{"compound": "hydrogen–rubidium neutral-atom pair in isolation", "system": "lowest state found, E_int/V_nn, with V_nn the nuclear repulsion energy", "method": "scalar-relativistic r2SCAN", "remark": "not checked against measurements", "Coulomb screening function at an internuclear distance of 0.6 Å": 0.0709, "Coulomb screening function at an internuclear distance of 0.7 Å": 0.0519, "Coulomb screening function at an internuclear distance of 0.8 Å": 0.0383, "Coulomb screening function at an internuclear distance of 0.9 Å": 0.0289, "Coulomb screening function at an internuclear distance of 1 Å": 0.0224, "Coulomb screening function at an internuclear distance of 1.1 Å": 0.0170}
{"compound": "an interstitial O2 molecule in amorphous In-Ga-Zn oxide (In:Ga:Zn = 3:1:1)", "system": "mean over sites beside voids, Fermi level at the conduction band minimum, against O2 gas", "method": "HISS", "remark": "a learned potential made the glass; not checked against measurements, and a related check on crystals missed; without dispersion", "formation energy of the defect in the 0 charge state [eV]": 0.87, "formation energy of the defect in the -1 charge state [eV]": 0.08, "formation energy of the defect in the -2 charge state [eV]": -0.38}
{"compound": "Si-N bond breaking in silicon nitride (modeled by the cluster SiF3-NHSiH3) by an aqueous etchant of HF plus HCl", "system": "1 M pre-complexed etchant, +3 explicit H2O, associative route", "method": "DLPNO-CCSD(T)/CBS//B3LYP-D4 plus ωB97M-V/SMD solvation", "remark": "this method missed its lab check; in ωB97M-V/SMD it lies below a neighboring minimum, so is no barrier from that side", "Gibbs free energy of the second transition state (H transfer) relative to the separated reactants at 25 °C [kJ/mol]": 15.7}
{"compound": "clean (10-10) surface of InN", "system": "reaction Sc (adatom) + In (top layer) → Sc (top layer) + In (adatom) (an adatom's exchange into the top layer), surface supercell of 1.61 nm²", "method": "rev-vdW-DF2//r2SCAN+rVV10", "remark": "not checked against measurements", "reaction energy [eV]": -1.67}
{"compound": "polar orthorhombic (Pca21) HfO2 with C on 3.12% of the cation sites", "system": "stress-free, one quasi-random Hf31CO64 cell", "method": "r2SCAN+rVV10", "volume per cation [Å3]": 33.14, "average anion off-centering along the polar direction, relative to the fluorite sites [angstrom]": 0.274}
{"compound": "HfAl", "space_group": "Cmcm", "system": "randomly placed Hf vacancies, 6.2 per 100 lattice sites, or 12% of the Hf sites", "method": "DFT-PBEsol", "minimum interatomic distance r_min for Hf-Hf pairs [angstrom]": 3.01, "closest Hf···Al contact [angstrom]": 2.76, "minimum interatomic distance r_min for Al-Al pairs [angstrom]": 2.53}
{"compound": "solid Zn(C10H18NO)2 (C10H18NO has SMILES CCC(CC)N=C(C)C=C(C)[O-])", "system": "molecular crystal, space group P21/c, Z = 4 in the primitive cell", "method": "r2SCAN-D4//rev-vdW-DF2", "remark": "the same calculation in rev-vdW-DF2 missed its lab check on differences between like compounds", "ΔE_sub (static, no vibrations) [kJ/mol]": 124.8, "sublimation enthalpy at 298 K from the static energy with a −2RT correction [kJ/mol]": 119.8, "D4 London dispersion contribution to the sublimation energy (no vibrations) [kJ/mol]": 85.8}
{"compound": "H-covered (0001) surface of GaN", "system": "reaction SiH4(g) + H* → SiH3* + H2(g) (exchange with a surface group; the molecule's Si atom gives one of its own H atoms to the leaving group, and takes the surface's) at a surface Ga atom, θ_H = 0.75 ML, cell area 1.05 nm²", "method": "r2SCAN+rVV10", "remark": "not checked against measurements; the saddle covers only part of the step", "energy barrier measured from the adsorbed state [eV]": 1.03, "TS energy vs. separated reactants [eV]": 0.42, "energy barrier of the reverse surface reaction, from adsorbed products [eV]": 0.82}
{"compound": "ZrO2 with an amorphous structure", "system": "reaction Zr-O + H2 → Zr-H + H-O of one molecule with one Zr-O bond, at one 2.16 Å bond selected for low product energy, attacked Zr coordinated by 6 O, leaving O by 3 Zr, Zr–O–Zr angles of 101° and 102° to the breaking bond", "method": "r2SCAN+rVV10", "remark": "not checked against measurements; a learned potential made the glass; other bonds change too; the search is unsure in glasses with a metal; includes a lasting rearrangement of the glass", "ΔE(free molecule + empty glass → pre-reaction complex) [eV]": 1.07}
{"compound": "nickel–rhodium neutral-atom pair in isolation", "system": "lowest-energy electronic solution found, vs. two non-interacting atoms", "method": "scalar-relativistic PBE0", "remark": "not checked against measurements", "interaction energy at a separation of 0.7 Å [eV]": 557.9, "interaction energy at a separation of 0.8 Å [eV]": 319.4, "interaction energy at a separation of 0.9 Å [eV]": 190.6, "interaction energy at a separation of 1 Å [eV]": 116.1, "interaction energy at a separation of 1.1 Å [eV]": 70.91, "interaction energy at a separation of 1.2 Å [eV]": 42.99}
{"compound": "β-Si3N4(0001) with a mixed termination of 6.0 NH2 nm⁻² and 6.0 NH nm⁻²", "system": "etch step (*N)2(*NH)SiCl + H2O(g) → (*N)2SiCl(OH)···*NH2 (H2O adding across the Si-N back bond (to *NH)), in-plane cell area of 1.50 nm²", "method": "r2SCAN+rVV10", "remark": "this method missed its lab check on barriers", "activation energy E_a with respect to the adsorbed reactant state [eV]": 1.78, "E_TS (relative to separated reactants) [eV]": 1.34}
{"compound": "antimony–rhenium neutral-atom pair in isolation", "system": "lowest-energy electronic solution found, vs. two non-interacting atoms", "method": "scalar-relativistic MP2", "remark": "not checked against measurements; lacks spin-orbit coupling, which matters here", "interaction energy at a separation of 1.8 Å [eV]": 7.028, "interaction energy at a separation of 2 Å [eV]": 1.003, "interaction energy at a separation of 2.2 Å [eV]": -1.296}
{"compound": "single gallium adatom on suspended monolayer HfSe2 (1T polytype) without defects", "method": "HSE06+rVV10 on r2SCAN+rVV10 geometries", "remark": "the same calculation in r2SCAN+rVV10 missed its lab check", "binding energy at the most stable site, relative to the free atom (positive = bound) [eV]": 2.20}
{"compound": "(2×1) reconstruction of clean Si(001)", "system": "band of the rock of SiH3 bonded to Si (2 modes per cell) at the reacting site after the step SiH4(g) → SiH3* + H* (at the two atoms of one dimer (bare Si and bare Si)), simulation cell of 2.4 nm²", "method": "rev-vdW-DF2", "remark": "the product may have lower forms", "harmonic band position averaged over modes with intensities as weights [cm⁻¹]": 503}
{"compound": "gaseous BCl2(NCO)", "system": "name: dichloro(isocyanato)borane", "method": "r2SCAN-D4//ωB97X-D3(BJ)", "remark": "not checked against measurements", "ionization energy without geometry relaxation [eV]": 10.88, "adiabatic ionization energy [eV]": 10.94, "adiabatic EA [eV]": 0.69, "first VDE of the corresponding monoanion [eV]": 1.79}
{"compound": "AlF3 bulk phase", "space_group": "R-3c", "system": "etch reaction AlF3(s) + 3 HBr(g) → AlBr3(g) + 3 HF(g)", "method": "r2SCAN+rVV10", "overall reaction energy per atom removed [eV]": 4.10}